First-principles data

Compound; Symmetry; Method; Formation energy [eV/atom]
Cs₄N₆BrCl; Cmmm, No. 65; r2SCAN; -0.9